{"formula": "PdS4Zr", "sg": "P2/m, monoclinic", "xc": "WC", "remark": "doubtful: the gap is so narrow that the bands may be crossed or inverted", "calculated bandgap [eV]": 0.0}